Computed values

| Compound | Space group | System | Method | Remark | Electron affinity (EA) [eV] |
|---|---|---|---|---|---|
| HgO₂Rb₂ | I4/mmm | (110) face, 5.8 Å slab | HSE06 | - | 1.14 |
| Ag₂Br₄Hg | I4̄2m | (101) face, 16.1 Å slab | r2SCAN+SOC | - | 5.01 |
| Re₂S₃Se | P1̄ | 2D sheet, 2-layer-thick film | LDA | - | 4.75 |
| Al₂AsGa₄Sb₅ | C2 | (100) face, 19.2 Å slab | r2SCAN+D3(BJ)-ATM | - | 4.12 |
| CuHgIS | Pna2₁ | (010) face, 8.3 Å slab | LDA | - | 4.43 |
| O₆Ti₂V | Pnnm | (100) face, 7.0 Å slab | HSE06 | - | 4.75 |
| InS₃Sb | C2/m | 2D sheet, 2-layer-thick film | r2SCAN+D3(BJ) | - | 4.57 |
| HgS₃Zn₂ | - | (112̄0)-cut slab, thickness t ≈ 8 Å (ordered-cell indices), Te substitution at the outermost S sites | HSE06 | - | 3.50 |
| HfSeTe | - | neutral Hf vacancy (next to 4 Se and 2 Te) in a sheet, 27-atom cell | PBEsol | doubtful | 4.58 |
| Bi₂CsRbS₄ | C2 | (100) face, 11.8 Å slab | LDA | - | 3.19 |
| zircon-type HfO₄Si | - | (110) face, 7.0 Å slab | r2SCAN | - | 3.31 |
| SrGe2I6 | - | sheet | r2SCAN | - | 3.57 |
| AtBaH | P4/nmm | (100) face, 11.8 Å slab | mBEEF | - | 1.61 |
| Y2ScIn3Se6 | C2/m | (010) surface, 6.0 Å film | r2SCAN | - | 3.37 |
| SnSiGe2 | Imm2 | (110) surface, 3.9 Å film, hydrogen-capped | PBEsol | - | 2.84 |
| Hg₂SSe | I4̄2d | (110) face, 6.4 Å slab | PBEsol | - | 4.62 |